Computed values

formula & space group & case & theory & remark & net spin on the atom (in its Voronoi cell) [electrons] \\
\hline
monoclinic hafnium(IV) oxide & P21/c, No. 14 & (Sc_Hf + Nb_Hf) complex, charge -1, spin 1/2, about C1 symmetry, nucleus: Hf with 7 O at 2.05 to 2.26 Å, 3.29 Å from the atom with the most spin & DD-PBE0 on HSE06 geometries & - & 0.000 \\
ordered Hf0.5Zr0.5O2 & Pc, No. 7 & (Ti_Hf + La_Zr) complex, polar orthorhombic phase, Hf and Zr in alternate (001) planes, charge 0, spin 1/2, about C1 symmetry, nucleus: Hf with 7 O at 2.01 to 2.32 Å, 2.14 Å from the atom with the most spin & r2SCAN on HSE06 geometries & a lower, rearranged state exists & -0.002 \\
3C-carborundum & - & Co_Si, 3C polytype, charge 0, spin 1/2, about Cs symmetry, nucleus: Co with 4 C at 1.93 to 1.94 Å, part of the defect and with the most spin & r2SCAN on HSE06 geometries & - & 0.807 \\
elemental silicon & - & (V_Si + Bi_Si) complex, charge +1, spin 1, about Cs symmetry, nucleus: Bi with 3 Si at 2.74 to 2.77 Å, part of the defect, 3.31 Å from the atom with the most spin & r2SCAN on HSE06 geometries & the ground state is unsure & 0.020 \\